Computed values

When a slab of GaN(0001) passivated with NH2 on ¾ of its uppermost Ga atoms and NH3 on the remaining ¼, at an added HCl coverage of 1.9 per nm² (1.05 nm² surface cell) is calculated with r2SCAN+rVV10 (remark: a rebuilt layer, which a real surface needn't reach; the polar slab has an unscreened field), the modification-induced vacuum level shift, measured against the potential deep inside the slab is 0.76 eV.